| formula | symmetry | system | functional | remark | result |
|---|---|---|---|---|---|
| amorphous InGaZnO4 containing an H_i defect | - | sample #4, 168 atoms | DD-PBE0 + transition-state theory with r²SCAN prefactors | a learned potential made the glass; the activation energy is too high, to judge by measurements; the highest saddle's energy is only estimated | E_a(D) of the defect (q = +1, 100–400 °C) 1.49 eV; log10 D_0 (cm²/s), q = +1, 100–400 °C -0.2 |
| Al/P co-substituted rutile TiO2 (1 Al and 1 P per 16 f.u., each replacing one Ti) | - | space group P1, lowest-energy configuration sampled, fully relaxed at zero pressure, a ≤ b in the parent rutile frame | DFT-LDA | not checked against measurements; the rutile cell can't hold a distortion that may lower it; the cell is polar, so this may be a frozen ferroelectric's response; undoped rutile TiO2 comes out much too soft; includes local shifts around the defects | P_ionic from formal oxidation states 15.9 μC/cm² |
| carbon-depositing step CH2C(C)CH* → CH2CCH* + C* on the (10-11) face of ruthenium | - | - | r²SCAN+rVV10//rev-vdW-DF2 | the same calculation in rev-vdW-DF2 missed its lab check | intrinsic activation energy of the surface step, from the adsorbed reactant 1.20 eV |
| CH2CHCH2/NiAl(110) with mixed Al/Ni termination | - | - | rev-vdW-DF2 | this method missed its lab check | formation energy relative to CH4(g) and H2(g) 2.89 eV |
| substrate-free film of 5 cation planes cleaved parallel to (111) from a rhombohedral HfO2 crystal (R3) | - | indexed on a 5.1 × 5.1 × 5.1 Å cell, at -1.5% biaxial strain, bare, faces named by its polarization as cut | one-shot HSE06 on r²SCAN+rVV10 orbitals and geometries | not checked against measurements | E_bulk(parent crystal, same strain) − E_bulk(monoclinic P21/c, unstrained) 233.9 meV per cation |
| isolated system of two neutral strontium atoms | - | lowest-energy electronic solution found, vs. two non-interacting atoms | scalar-relativistic PBE0 | not checked against measurements | pair interaction energy at an interatomic distance of 0.7 Å 723.6 eV; pair interaction energy at an interatomic distance of 0.8 Å 461.0 eV; pair interaction energy at an interatomic distance of 0.9 Å 306.0 eV; pair interaction energy at an interatomic distance of 1 Å 207.2 eV; pair interaction energy at an interatomic distance of 1.1 Å 143.3 eV; pair interaction energy at an interatomic distance of 1.2 Å 100.1 eV |
| (0001) face of wurtzite-structure ZnO after hydroxylation, carrying 5.6 OH bridges per nm² | - | surface O atom (bonded to 2 H and Zn; donating 2 H bonds to O; 0.6 Å above the adsorbate-free surface's top heavy atom) beside reacted EtOH (split into C2H5O (on Zn) and H (on O)), adsorbed at a surface density of 0.92 × 10¹⁴ per cm² | PBEsol ΔSCF on r²SCAN+rVV10 geometries | the slab has an unscreened polarization field; the slab's own field lowers the top's lines by roughly 0.2 eV against the substrate's; other products may be lower | BE(O 1s) relative to E_vac of the surface prior to adsorption (single-line experimental calibration) 535.42 eV; O 1s CLS relative to the substrate component 1.90 eV |
| Hf in place of one Ti atom 1.8 Å below the Si-terminated C54-TiSi2(111) surface | - | axes a < b < c | r²SCAN+rVV10 on rescaled rev-vdW-DF2 geometries | the same calculation in rev-vdW-DF2 missed its lab check on pure metals; the clean surface is partly reconstructed | E_sub (Hf replacing Ti, solid Hf and Ti as references) -0.07 eV; E_segr from a like site at 4.7 Å depth to this site (negative if exothermic) -0.43 eV |
| glassy Si4O5N2 | - | one CO molecule, deepest energy well in a single cell, centered 3.04 Å from the closest atom of the undisturbed matrix, with a closest contact of 2.93 Å between C and O | PBE0-D3(BJ) on r²SCAN+rVV10 geometries | not checked against measurements; a learned potential made the glass; for the intact gas, which may also react with the glass; a lower site may be missing | solution energy (relative to the free gas, negative if bound) -0.30 eV |
| TaN | P-6m2 | Si on Ta's site | r²SCAN | - | Si Bader charge 1.27 e; Si site moment, m(Si) 0.0 Bohr magnetons; Ω_rel -1.2 Å^3; shortest silicon-nitrogen distance 2.03 Å; shortest silicon-tantalum distance 2.60 Å |
| amorphous indium-gallium oxide (2:1 In:Ga) | - | In atom (neighbours O at 2.08, 2.17, 2.20 and 2.21 Å; nearest metal In at 3.11 Å; 1.81 Å from the defect) with the most spin in its sphere at an O vacancy (charge +1; the missing O was bonded to 2 In and 2 Ga; nearest metals In at 1.8 Å, Ga at 2.0 Å, In at 2.3 Å, Ga at 2.8 Å and Ga at 3.4 Å) | HSE06 on r²SCAN geometries | a learned potential made the glass; it may ionize in a larger cell; this form is never the stable one in HSE06 | local s spin magnetization inside the PAW sphere 0.110 electrons; p-electron spin moment of the atom within its PAW sphere 0.066 electrons; local d spin magnetization in the PAW sphere 0.005 electrons |
| gas-phase dissociative ionization e⁻ + SiH3(NHMe) → SiH2(NHMe) + H⁺ + 2 e⁻ | - | - | B2GP-PLYP-D3(BJ)//ωB97X-D3(BJ) | not checked against measurements | thermochemical onset at 0 K 17.31 eV |